Computed values

CaIrO3-type NaCoF₃, (110) surface, 11.4 Å film / r²SCAN / surface energy: 0.74 J/m2
In₃P₂As [Pmm2], Sb incorporated on the As sublattice, 1 in 4 / rSCAN (remark: doubtful: it includes the strain energy of another functional's geometry) / substitution energy: 0.57 eV
Mg₂SeTe [P4/mmm], (110) surface, 14.3 Å film / HSEsol / electron affinity: 3.93 eV
Ca4SnGeTe6 [C2/m] / PBEsol (remark: doubtful) / mean electronic relative permittivity: 12.88 / long-wavelength refractive index (mean over directions): 3.588
La₂Rh₄GaAs₃ [C222], Pd incorporated on the Rh sublattice (site 2 of 3), 1 in 12 / r²SCAN / density of states within about 0.4 eV of the Fermi level: 0.612 states/eV per atom
NbRuNiAl [I-4m2], neutral Ru-on-Nb antisite, 32-atom cell / r²SCAN / mean outward shift of the defect site's first shell of neighbours: -0.032 Å / largest shift of a host atom: 0.117 Å
HfTiSi [Pnma], (010) surface, 5.5 Å film / r²SCAN+SOC / density of states within about 0.2 eV of the Fermi level: 0.955 states/eV per atom
kyanite (Al2SiO5) [P-1], Ag substituting for Al (site 4 of 4), 1 in 8 / r²SCAN+rVV10 / substitution energy: 9.87 eV
Zr₂AlSi₂ [Immm], (100) surface, 5.8 Å film / PBEsol / surface energy: 2.03 J/m2
A15 Ta₃Sn, Au incorporated on the Sn sublattice, 1 in 8 / HSE06 / density of states within about 0.4 eV of the Fermi level: 0.766 states/eV per atom
Mo₃S₃SeTe₂ [Cm], two-dimensional crystal, 1 layer / HSE12s / calculated band gap: 1.83 eV
fergusonite LuNbO₄ [C2/c] / r²SCAN / hole mass (harmonic mean over directions): 1.808 m_e